Calculated properties

| compound | case | functional | d_av(Fe–N_ring) [Å] | average Fe–O_w bond distance [Å] | number of H-bonds donated to outer-shell waters | number of hydrogen bonds donated to the solute by outer-shell water molecules |
|---|---|---|---|---|---|---|
| [Fe(CH₂N₅)₂(H₂O)₄] in aqueous solution | octahedral, quintet, ligand bound by 2 ring N; ligand, in any protonation state: 5-aminotetrazolate | B3LYP-D4/C-PCM with 12 explicit outer waters | 2.168 | 2.207 | 7 | 9 |